Calculated properties

formula & symmetry & case & method & remark & result & experimental value \\
\hline
SrTe$_{3}$ & P4/mbm, tetragonal & - & HSE06 & doubtful: the cell's symmetry or starting geometry may have kept it from a lower structure & volume per atom 32.5 Å³ per atom & - \\
SiGeCl$_{4}$ & Pmn2$_{1}$, orthorhombic & (100) biaxial strain, ε = +2% & rVV10 & - & lowest ω$_{opt}$(Γ) (< 0 if imaginary) 13.29 cm^-1 & - \\
Rb2TlPO4 & I-42m & - & mBJ & - & calculated band gap 4.76 eV & - \\
Ca$_{3}$MgCu$_{2}$ & P4/mmm, tetragonal & - & r2SCAN & - & DOS near E$_{F}$ (about ±0.2 eV) 0.788 states/eV per atom & - \\
ZnAlBTe$_{4}$ & I$\bar{4}$, tetragonal & - & OFR2 & - & calculated minimum direct energy gap 1.945 eV & - \\
cotunnite hafnium dioxide & Pnma, orthorhombic & (001) biaxial strain, ε = +2.4% & r2SCAN & - & lowest ω$_{opt}$(Γ) (< 0 if imaginary) 81.38 cm^-1; average high-frequency dielectric constant 5.337; long-wavelength index of refraction (isotropic average) 2.310 & unstrained HfO2 (phase not stated): electronic permittivity = 4 (from refractive index squared), refractive index = 1.95 (infrared) \\
SiGe & P3m1, trigonal & (0001) biaxial strain, ε = +4.5% & GFN1-xTB (tight binding) & - & lowest ω$_{opt}$(Γ) (< 0 if imaginary) 49.45 cm^-1 & - \\
TaAlSeCl$_{4}$ & C2, monoclinic & - & PBEsol & - & lowest ω$_{opt}$(Γ) (< 0 if imaginary) 32.76 cm^-1 & - \\
LiCdPSe4 & I-4 & - & optB88-vdW & - & directionally averaged hole effective mass (harmonic mean) 0.778 mₑ; arithmetic mean of the Voigt and Reuss shear moduli 9.41 GPa; Hill-averaged Young's modulus 24.97 GPa; stiffness matrix element C11 35.25 GPa; stiffness matrix element C12 14.16 GPa & - \\
HfTi$_{2}$N$_{2}$ & Immm, orthorhombic & P = 2.5 GPa & PET-OMat-S (machine-learned potential) & - & lowest ω$_{opt}$(Γ) (< 0 if imaginary) 117.8 cm^-1 & - \\
γ-nickel(II) orthosilicate & - & (111) biaxial strain, ε$_{∥}$ = +3%, ε$_{⊥}$ = 0 & PBEsol+DMFT & - & max. long-lived d moment (PM state) 1.894 μ_B; maximum short-time (τ = 0) d-shell moment 1.923 μ_B & - \\
CaTaGe & P4/nmm, tetragonal & - & r2SCAN & - & electron-phonon resistivity at 300 K 40.9 μΩ cm & - \\
Ga$_{5}$Al$_{2}$P$_{3}$Sb$_{4}$ & R3m, rhombohedral & P = 3 GPa & PBE0 & - & calculated minimum direct energy gap 0.856 eV & - \\
Sc$_{3}$CuO & Pm$\bar{3}$m, cubic & - & HSE06 & - & arithmetic mean of the Voigt and Reuss shear moduli 81.32 GPa; Hill-averaged Young's modulus 195.3 GPa; stiffness matrix element C11 209.5 GPa; stiffness matrix element C12 58.57 GPa; stiffness matrix element C44 85.45 GPa; ν$_{VRH}$ 0.201 & - \\
RuIrNi$_{2}$Si$_{8}$ & P4/mmm, tetragonal & - & HSE06 & - & formation energy per atom -0.46 eV/atom & - \\
SrCaNBr & P6$_{3}$mc, hexagonal & - & HSE06 & - & calculated minimum direct energy gap 3.359 eV & - \\
Cd2PtAg & P4/mmm & - & PBEsol & - & formation energy per atom -0.20 eV/atom & - \\
Pb3SiGe8 & P1 & - & PBEsol & - & formation energy per atom 0.18 eV/atom & - \\
VTi$_{3}$C$_{4}$ & I4/mmm, tetragonal & - & HSE06 & - & compression modulus 294 GPa & - \\
barium carbonate & R3m, rhombohedral & (0001) biaxial strain, ε = +1% & WC & - & calculated band gap 4.59 eV & - \\
AgCuF6 & R-3 & -1.2% biaxial strain in the (11-20) plane & r2SCAN+SOC & - & magnetic moment 0.00 μ_B/atom & - \\
chromium monoxide & P4$_{2}$/mmc, tetragonal & - & r2SCAN & not the ground state & volume per atom 11.6 Å³ per atom & - \\
Cr$_{2}$Ni & Fmmm, orthorhombic & - & HSEsol & - & lowest ω$_{opt}$(Γ) (< 0 if imaginary) 75.28 cm^-1 & - \\
LiAlSe2 & P-3m1 & - & PBEsol & - & θ$_{D}$^el 349.6 K & - \\